First-principles data

Q: What does vdW-DF2 give for H2Se on unpassivated, bare Rh(111) (coverage 1.01 per nm², intact) (remark: at best metastable, as a reacted form is lower in r2SCAN+rVV10)?
A: The shortest bond from adsorbate Se to surface Rh is 2.54 Å.